First-principles data

pristine GaN(10-10), F atom (in C5HF6O2; bonded to C; F-C 1.34 Å; one of 3 alike) of reacted hexafluoroacetylacetone (enol) (split into C5HF6O2 (on Ga and N) and H (on N)), coverage = 1.01/nm2 by r²SCAN ΔSCF on r²SCAN+rVV10 geometries (remark: its lab check passed, but had no case like this; other products may be lower) → F 1s core-level binding energy (CLBE, from the surface's pre-adsorption vacuum level, aligned to one measured peak) 692.47 eV
amorphous HfO2 and amorphous SiO2 between TiN(001) electrodes with 1.7 more O per nm², added F atom (bonded to 2 Hf at 2.04 to 2.23 Å and 1 Ti at 2.25 Å; 2.1 Å into the amorphous HfO2 from the electrode's outer plane) at F on O's site (2.1 Å into the amorphous HfO2 from the electrode's outer plane) in a stack by PBEsol ΔSCF on r²SCAN geometries (remark: atoms' shifts narrowly missed their lab check; one small model of the interface; the stack has a lower, rebuilt form; the oxide's binding energies are probably too high) → F 1s BE (vs. E$_{F}$, calibrated to one measured line) 686.85 eV